Computed values

HfTiMoNi (P4mm), neutral Ti vacancy, 32-atom cell, from the pure elements by DFT-PBEsol → formation energy E_f 3.34 eV
(10-10)-oriented trigonal CuRh3Fe2 surface (P-3m1), 3.6 Å film by DFT-PBEsol (remark: doubtful: the cell's symmetry or starting geometry may have kept it from a lower structure) → magnetic moment per atom 1.53 μB/atom
(11-20)-oriented rhombohedral GaCu2NiSc4 surface (R-3m), 4.5 Å film by DFT-PBEsol → surface energy γ 1.38 J/m^2
Sr2IrO3 (Immm), (100) surface, 7.3 Å film by HSEsol → workfunction 2.20 eV
HgZn3S2Se2 (P3m1) by DFT-HSE06 → computed largest eigenvalue gap in the neighborhood of the Fermi level 1.086 eV, computed E_LUMO − E_HOMO 1.086 eV
(010)-oriented monoclinic Ga2Zn3Ag3 surface (C2/m), 6.8 Å film by DFT-HSE06 (remark: doubtful: it includes the strain energy of another functional's geometry) → surface energy γ 0.80 J/m^2
monoclinic Pb4Sr4SiGe3 (Pm) by DFT-r2SCAN → DOS near EF (about ±0.4 eV) 0.501 states/eV per atom, ΔE_mix vs. Pnma SrPbSi and Pnma SrPbGe 0.046 meV atom⁻¹
rhombohedral Y8GeP3Te4 (R-3m), neutral tellurium interstitial (Te_i), 32-atom cell by DFT-PBEsol → DOS near EF (about ±0.4 eV) 0.334 states/eV per atom